DFT results

a-Se-As-Ge-Sb (24 at.% As, 11.5 at.% Ge and 11 at.% Sb, balance Se); a learned potential; mass per unit volume 4.461 g cm⁻³; number density (ρN) 32.77 atoms/nm³; average coordination 2.618
amorphous Sb40Ge30S30; r2SCAN+rVV10 (remark: a learned potential made the glass); density (d) 4.861 g cm⁻³; elastic modulus (E) 35.1 GPa; mean coordination number ⟨r⟩ 3.05; average nearest-neighbor bond length 2.581 Å; energy of formation from the elements -0.0306 eV/atom
a-Te-Ge-Se (43 at.% Ge and 7 at.% Se, balance Te); r2SCAN+rVV10 (remark: a learned potential made the glass); density (d) 5.385 g cm⁻³; elastic modulus (E) 26.0 GPa; mean coordination number ⟨r⟩ 2.84; average nearest-neighbor bond length 2.690 Å; energy of formation from the elements 0.0388 eV/atom
amorphous Sb52Se48; r2SCAN+rVV10 (remark: a learned potential made the glass); density (d) 5.467 g cm⁻³; elastic modulus (E) 22.9 GPa; mean coordination number ⟨r⟩ 2.63; energy of formation from the elements -0.114 eV/atom
amorphous gallium silicon tungsten zinc oxide (Si/(Ga+Si+W+Zn) = 0.3, W/(Ga+Si+W+Zn) = 0.2, Zn/(Ga+Si+W+Zn) = 0.15); r2SCAN+rVV10 (remark: a learned potential made the glass); density (d) 4.342 g cm⁻³; elastic modulus (E) 56.8 GPa; ⟨CN_cation⟩ 4.32; average nearest-neighbor bond length 1.809 Å; energy of formation from the elements -2.29 eV/atom
Fe-B metallic glass (13 at.% B, balance Fe); DFT (r2SCAN) (remark: a learned potential made the glass); density (d) 7.465 g cm⁻³; mean coordination number ⟨r⟩ 12.4; average nearest-neighbor bond length 2.515 Å; energy of formation from the elements 0.0670 eV/atom
Co-P-C-B metallic glass (17 at.% P, 7 at.% C and 6 at.% B, balance Co); DFT (r2SCAN) (remark: a learned potential made the glass); density (d) 7.768 g cm⁻³; mean coordination number ⟨r⟩ 11.1; average nearest-neighbor bond length 2.399 Å; energy of formation from the elements -0.0187 eV/atom
amorphous Hf72Ti18La10 oxide; r2SCAN+rVV10 (remark: a learned potential made the glass); density (d) 8.219 g cm⁻³; elastic modulus (E) 134 GPa; ⟨CN_cation⟩ 6.36; average nearest-neighbor bond length 2.126 Å; energy of formation from the elements -3.67 eV/atom
amorphous aluminum hafnium zirconium oxide (Hf/(Al+Hf+Zr) = 0.35, Zr/(Al+Hf+Zr) = 0.29); r2SCAN+rVV10 (remark: a learned potential made the glass); density (d) 6.326 g cm⁻³; elastic modulus (E) 141 GPa; ⟨CN_cation⟩ 5.77; average nearest-neighbor bond length 2.029 Å; energy of formation from the elements -3.52 eV/atom
a-Te-S-Sb (34 at.% S and 19 at.% Sb, balance Te); r2SCAN+rVV10 (remark: a learned potential made the glass); density (d) 4.917 g cm⁻³; elastic modulus (E) 16.0 GPa; mean coordination number ⟨r⟩ 2.31; average nearest-neighbor bond length 2.627 Å; energy of formation from the elements -0.0146 eV/atom
amorphous Al61Hf39 oxide; r2SCAN+rVV10 (remark: a learned potential made the glass); density (d) 6.095 g cm⁻³; elastic modulus (E) 158 GPa; ⟨CN_cation⟩ 5.28; average nearest-neighbor bond length 1.946 Å; energy of formation from the elements -3.43 eV/atom
amorphous Si50K30B20 oxide; r2SCAN+rVV10 (remark: a learned potential made the glass); density (d) 2.132 g cm⁻³; average nearest-neighbor bond length 2.115 Å; energy of formation from the elements -2.73 eV/atom